Crystal	Symmetry	Case	Functional	Remark	Result
ThIrSi₃	I4mm	(100) facet, film thickness 4.2 Å	HSE06	-	work function 4.49 eV
MoCo3	Pmmn	(100) surface, 6.0 Å film	r2SCAN	doubtful	surface energy 2.61 J/m2
Fe₄Ir₄Mn₄AlGa₃	P4̄3m	-	r2SCAN	-	energy of formation -0.35 eV/atom
Fr₂WBr₆	Fm3̄m	(111) facet, film thickness 12.3 Å	BEEF-vdW	-	surface energy 0.13 J/m2
Hf₃Rh₂PdAl₃	P6̄2m	(101̄0) facet, film thickness 6.2 Å	r2SCAN	-	density of states within about 0.2 eV of the Fermi level 0.926 states/eV per atom
LaPt₄Zn	Cmmm	Al_Zn defect, sublattice concentration 1/6	r2SCAN	-	density of states within about 0.4 eV of the Fermi level 0.381 states/eV per atom
YbAuSb	P6₃mc	(101̄0) facet, film thickness 4.0 Å	PBEsol	-	work function 4.01 eV
In5GaSb6	C2	(100) surface, 13.7 Å film	PBEsol	-	calculated smallest direct gap 0.474 eV
BaPt₄Si₄	I4/m	(100) facet, film thickness 16.9 Å	BLYP	-	work function 3.53 eV
AuBi	Fm3̄m	(110) facet, film thickness 18.6 Å	LDA	doubtful: it includes the strain energy of another functional's geometry	surface energy 0.73 J/m2
La₄SnSe₃	I4/mmm	(100) facet, film thickness 15.4 Å	optPBE-vdW	-	work function 3.05 eV
TaW3Mo4	Pmmm	neutral Mo vacancy (next to 8 W), 32-atom cell	r2SCAN	-	mean outward shift of the defect site's first shell of neighbours -0.027 Å; largest shift of a host atom 0.039 Å
Ba2Cu3Se2O2	I4/mmm	-	vdW-DF2	-	density of states within about 0.2 eV of the Fermi level 0.248 states/eV per atom
Y₃RhNi	P2₁/m	-	PBEsol	-	density of states within about 0.2 eV of the Fermi level 0.804 states/eV per atom
Cr₂Rh₃Zn	P4/mmm	-	r2SCAN	without LO-TO splitting	top optical phonon 266 cm-1
Mg₃Y₃IrZn₂	P6̄2m	-	r2SCAN+SOC	-	density of states within about 0.2 eV of the Fermi level 1.013 states/eV per atom
Ta2Pd	Fmmm	neutral Ta-on-Pd antisite, 27-atom cell	r2SCAN	-	mean outward shift of the defect site's first shell of neighbours 0.023 Å; largest shift of a host atom 0.110 Å
Cd3Sn3WO12	R3	neutral Sn vacancy, 38-atom cell	AM05	doubtful: the moment doesn't fit the electron count, so bands are partly filled on this k-mesh	net spin moment of the cell 2.839 μB; largest spin moment on one atom 0.515 μB
SnSi₈C	Cm	-	HSE06	-	density of states within about 0.4 eV of the Fermi level 0.097 states/eV per atom
LuCuO₂	R3̄m	Hf_Lu defect, sublattice concentration 1/7	PBEsol	-	substitution energy 1.75 eV
cadmium oxide	I4/mcm	(101) facet, film thickness 8.0 Å	r2SCAN+rVV10	-	ionization energy 5.44 eV
AgHS	Aem2	nanosheet, 4 layers thick	LDA	-	ionization energy 5.32 eV
V₃SiC	Cmcm	-	vdW-DF2	-	calculated band gap 0.00 eV
Ni3In	P63/mmc	Ag substituting for Ni, 5.56% Ag	HSE06	doubtful: the cells may be in different spin or electronic states, so their differences needn't come from the stated change	density of states within about 0.4 eV of the Fermi level 0.243 states/eV per atom; spin polarisation near the Fermi level -0.48 %; net spin moment of the cell 12.16 μB; largest spin moment on one atom 0.913 μB
Ba₂LaTaO₆	R3̄	Cu_Ta defect, sublattice concentration 1/4	HSE06	-	calculated widest gap near the Fermi level 2.946 eV; calculated gap between filled and empty levels 1.282 eV
Ti₄TaMn	C2/m	(010) facet, film thickness 8.9 Å	r2SCAN	-	density of states within about 0.2 eV of the Fermi level 1.115 states/eV per atom
RbNbS₃	Cmc2₁	(010) facet, film thickness 6.1 Å	PBEsol	-	ionization energy 4.66 eV
SrZnGa₂Sn	Imm2	(100) facet, film thickness 4.5 Å	HISS	doubtful	density of states within about 0.2 eV of the Fermi level 0.402 states/eV per atom
Sn₂STe	Pmc2₁	Se_Te defect, sublattice concentration 1/8	MACE-MPA-0 (machine-learned potential)	doubtful: it relaxed to a cell whose proportions differ from the given one's by over 8%	substitution energy -0.40 eV
MgYCu	P6̄2m	Lu_Y defect, dopant: Lu, 11.1%	LDA	-	density of states within about 0.4 eV of the Fermi level 0.859 states/eV per atom
PbZnTe2	-	neutral Te vacancy (next to 3 Pb) in a sheet, 36-atom cell	HISS	-	calculated widest gap near the Fermi level 0.857 eV; calculated gap between filled and empty levels 0.857 eV
BaNi₂Si	Pmmn	(100) facet, film thickness 10.0 Å	HSE06	-	density of states within about 0.2 eV of the Fermi level 0.400 states/eV per atom